First-principles data

N2 Ta1 V1 (space group Pmma, orthorhombic) by PBEsol => mass per unit volume 11.26 g/cc, nearest-neighbor distance averaged over all atoms 2.122 angstrom, lattice parameter a 5.583 angstrom, b 2.833 angstrom, c lattice constant 4.849 angstrom, ⟨d<sub>NN</sub>⟩ (V site, 6-fold coordination) 2.118 angstrom
Zr6SeS3 (space group Amm2) by r2SCAN+D3(BJ) => mass per unit volume 6.093 g/cc, nearest-neighbor distance averaged over all atoms 2.645 angstrom, lattice parameter a 5.044 angstrom, b 5.044 angstrom, c lattice constant 15.48 angstrom, mean bond length at the Se site for 5-fold coordination 2.718 angstrom
Fe1 Ga1 Rh1 Zr1 (space group F-43m, cubic), under biaxial strain of +0.75% in the (001) plane by r2SCAN => mass per unit volume 9.039 g/cc, nearest-neighbor distance averaged over all atoms 2.672 angstrom, shortest center-to-vertex distance in the Zr coordination polyhedron 2.672 angstrom, maximum distance from Zr to its first-shell neighbors 2.672 angstrom, lattice strain perpendicular to the (001) planes -0.594 %
Na6 O1 Po2 (space group P-3m1, trigonal) by r2SCAN => mass per unit volume 4.281 g/cc, nearest-neighbor distance averaged over all atoms 2.516 angstrom, lattice parameter a 6.909 angstrom, c lattice constant 5.366 angstrom, average first-shell bond length around the Na site 2.278 angstrom
Ba3 Fe2 Pb1 Se9 (space group P-3m1, trigonal) by PBEsol => mass per unit volume 5.939 g/cc, nearest-neighbor distance averaged over all atoms 2.628 angstrom, lattice parameter a 6.706 angstrom, c lattice constant 10.35 angstrom, average first-shell bond length around the Se site 2.437 angstrom
C1 Sn1 Y1 Zr1 (space group P-6m2, hexagonal) by r2SCAN => mass per unit volume 6.461 g/cc, nearest-neighbor distance averaged over all atoms 2.580 angstrom, lattice parameter a 3.482 angstrom, c lattice constant 15.22 angstrom, ⟨d<sub>NN</sub>⟩ (Y site, 3-fold coordination) 2.482 angstrom
AsTeCl (space group P63mc) by rev-vdW-DF2 => mass per unit volume 4.874 g/cc, nearest-neighbor distance averaged over all atoms 2.789 angstrom, lattice parameter a 3.914 angstrom, ⟨d<sub>NN</sub>⟩ (Te site, 3-fold coordination) 2.780 angstrom
Au1 B1 Ca1 (space group P-6m2, hexagonal) by r2SCAN => mass per unit volume 7.558 g/cc, nearest-neighbor distance averaged over all atoms 2.502 angstrom, lattice parameter a 3.833 angstrom, c lattice constant 4.279 angstrom, ⟨d<sub>NN</sub>⟩ (Au site, 3-fold coordination) 2.213 angstrom
Al1 Fe2 Ga1 Ge2 (space group P4mm, tetragonal) by r2SCAN => mass per unit volume 6.933 g/cc, nearest-neighbor distance averaged over all atoms 2.442 angstrom, mean bond length at the Al site for 10-fold coordination 2.645 angstrom, mean bond length at the Ga site for 10-fold coordination 2.658 angstrom
Ca1 Cu1 Zn2 (space group R3m, rhombohedral) by r2SCAN => mass per unit volume 4.951 g/cc, nearest-neighbor distance averaged over all atoms 2.586 angstrom, lattice parameter a 4.237 angstrom, ⟨d<sub>NN</sub>⟩ (Cu site, 10-fold coordination) 2.775 angstrom
Ca3 Mg2 Rh6 Sr1 (space group R3m, rhombohedral) by r2SCAN => mass per unit volume 6.399 g/cc, nearest-neighbor distance averaged over all atoms 2.794 angstrom, lattice parameter a 5.565 angstrom, c lattice constant 25.36 angstrom, mean bond length at the Ca site for 16-fold coordination 3.219 angstrom, mean bond length at the Sr site for 16-fold coordination 3.238 angstrom
Ni5 V1 (space group Cmmm, orthorhombic) by r2SCAN => mass per unit volume 8.905 g/cc, nearest-neighbor distance averaged over all atoms 2.446 angstrom, lattice parameter a 3.497 angstrom, b 10.40 angstrom, c lattice constant 3.531 angstrom, ⟨d<sub>NN</sub>⟩ (Ni site, 12-fold coordination) 2.476 angstrom
Al1 In1 K2 Te4 (space group I-42m, tetragonal) by r2SCAN => mass per unit volume 4.454 g/cc, nearest-neighbor distance averaged over all atoms 2.916 angstrom, lattice parameter a 8.698 angstrom, c lattice constant 7.199 angstrom, ⟨d<sub>NN</sub>⟩ (In site, 4-fold coordination) 2.822 angstrom
Be1 Cd1 Se1 Te3 Zn2 (space group Pm, monoclinic) by r2SCAN => mass per unit volume 5.474 g/cc, nearest-neighbor distance averaged over all atoms 2.491 angstrom, lattice parameter a 7.379 angstrom, b 4.219 angstrom, c lattice constant 7.398 angstrom, β (conventional cell) 109.9 degrees
Nb2 O7 Sc2 (space group C2/m, monoclinic) by r2SCAN => mass per unit volume 4.269 g/cc, nearest-neighbor distance averaged over all atoms 1.965 angstrom, lattice parameter a 6.206 angstrom, b 9.017 angstrom, c lattice constant 5.497 angstrom, β (conventional cell) 101.3 degrees
Al2 Cd1 La1 Pt2 (space group P-3m1, trigonal) by r2SCAN => mass per unit volume 9.628 g/cc, nearest-neighbor distance averaged over all atoms 2.716 angstrom, lattice parameter a 4.388 angstrom, c lattice constant 7.193 angstrom, ⟨d<sub>NN</sub>⟩ (Cd site, 12-fold coordination) 2.885 angstrom